1. Al<sub>6</sub>Ca<sub>4</sub>O<sub>12</sub>Te (I-43m): DFT (r2SCAN) electronic contribution to the dielectric constant from r2SCAN 2.88
2. ordered MgTe<sub>0.75</sub>Se<sub>0.25</sub> (P-4m2): r2SCAN+rVV10 largest principal value of the r2SCAN BTE lattice thermal conductivity tensor at 300 K 10.79 W/(m K)
3. Cs2I3O8(IO3) (P63), (11-20) surface: DFT (r2SCAN) surface energy σ 0.2 J m-2
4. AlSb<sub>3</sub>Sr<sub>3</sub>(100) (Cmce): r2SCAN+rVV10 surface energy σ 0.5 J m-2
5. Bi<sub>6</sub>IrO<sub>12</sub> (R-3): DFT (PBEsol) shear modulus 32 GPa, Young modulus 88 GPa
6. Zn4Se3S (R3m): r2SCAN+rVV10 largest principal value of the r2SCAN BTE lattice thermal conductivity tensor at 300 K 16.91 W/(m K)
7. CuO<sub>2</sub>Pt (Pmmm): DFT (r2SCAN) volume per atom 12 A^3/atom
8. CdCu<sub>2</sub>Se<sub>4</sub>Si (I-42m): an optimally tuned hybrid (PBE-based) short-range HFX fraction α<sub>SR</sub> (tuned) 27.6 %, spread Ω of the Wannier function used in the optimal tuning 0.71 Å²
9. C<sub>2</sub>Mn<sub>5</sub> (C2/c), NM calculation: DFT (r2SCAN) formation energy 0.3 eV per atom
10. CuPt<sub>2</sub>Se<sub>4</sub> (P2/m): r2SCAN+rVV10 shear modulus 34 GPa, Young modulus 90 GPa
11. CrMn<sub>2</sub>O<sub>6</sub>Sb (R3): r2SCAN+U with the gap of HSE06, with independent particles film extinction coefficient at 248 nm 0.37, refractive index n of the film at 248 nm 2.31
12. B3 magnesium oxide, temperature: 600: Boltzmann equation in r2SCAN+rVV10 r2SCAN BTE lattice thermal conductivity at 600 K, averaged over x, y and z 59.22 W/(m K), lattice contribution to the thermal conductivity along the least conducting axis at 600 K, calculated by solving the BTE with the r²SCAN functional 59.22 W/(m K), max-to-min anisotropy ratio of the phonon thermal conductivity at 600 K from r²SCAN BTE calculations 1.00, r2SCAN BTE mode-averaged phonon linewidth normalized by frequency at 600 K 1.19 %
13. BiINiO<sub>6</sub> (P-31c): Boltzmann equation in r2SCAN+U (remark: without scattering by spins) lattice thermal conductivity anisotropy κ<sub>max</sub>/κ<sub>min</sub> at 300 K (r2SCAN+U) 1.16, lowest directional κ<sub>L</sub> at 300 K (r²SCAN+U) 4.24 W/(m K), Tr(κ<sub>ph</sub>)/3 at 300 K from the phonon Boltzmann equation at the r2SCAN+U level 4.69 W/(m K)
14. ZnO2 (Pa-3), (100) surface: DFT (r2SCAN) surface energy σ 0.8 J m-2
15. SbTe (Fm-3m), gap: HSE06, wavelength: 193, period: 100, width: 30, height: 225: Meep, on r2SCAN+rVV10 extinction ratio of the wire-grid polariser at a wavelength of 193 nm 58.2 dB, wire-grid polarizer transmittance at 193 nm 15 %
16. BiLa<sub>3</sub>O<sub>2</sub> (I4/mmm): r2SCAN, for the best-conducting or the mean polarisation (remark: above a zero of ε1 at 1.68 eV that is too damped to count) lowest plasmon energy (best-conducting or mean polarization) 13.03 eV